Within optB88-vdW, SrTa3O6 (R3m, #160) is found to have a density of states within about 0.4 eV of the Fermi level of 0.416 states/eV per atom.

La2Ni4AgSb3 (P-4m2, #115) was studied in DFT (PBEsol), where its density of states within about 0.4 eV of the Fermi level equals 0.566 states/eV per atom.